Computed values

Calculations on CpNiNO + HCOOH → Ni(HCOO)(NO) + CpH (gas phase) with ωB97X-D3(BJ) (remark: spin-contaminated) yield a Ni–C interatomic distance for the bond that reacts in the first reactant of 2.14 angstrom, a Mayer bond order of the reacting Ni-C bond in the first reactant of 1.74 and a Ni partial charge in the first reactant (Hirshfeld scheme) of 0.17 e.
Calculations on the product complex of the gas-phase protolysis Ni(CH2CHCH2)Cp + H2O2 → Ni(OOH)Cp + CH3CHCH2 (singlet) with ωB97X-D3(BJ) yield an interatomic distance R(Ni-C) for the bond cleaved during the reaction of 2.02 angstrom, a bond order (Mayer) of the Ni–C bond broken on going from reactants to products of 1.19, an interatomic distance R(H-O) for the bond cleaved during the reaction of 2.50 angstrom, a bond order (Mayer) of the H–O bond broken on going from reactants to products of 0.00, a d(Ni–O) for the bond formed by the reaction of 1.82 angstrom and a Ni-O Mayer bond order (bond formed by the reaction) of 0.84.